formula; space group; method; remark; magnetic moment [μB per atom]
Ba3Nb8H2O11; I4/mmm, #139; DFT (r2SCAN); -; 0.00
Eu3PtCl3; I4132, #214; r2SCAN+rVV10; -; 3.14
Bi2TeS2; Pnma, #62; rev-vdW-DF2; -; 0.00
GdCuGe24Si32P5H; P1, #1; DFT (r2SCAN); the magnetic order is undecided; 0.11
NaCu3Ti4O12; Cmmm, #65; DFT (r2SCAN); -; 0.00
LiLaCu2Se3; Pnma, #62; HSE06+D3; -; 0.00
Bi6O8Se; P4/mmm, #123; r2SCAN+rVV10; -; 0.00
KNbO2; R3m, #160; DFT (r2SCAN); -; 0.00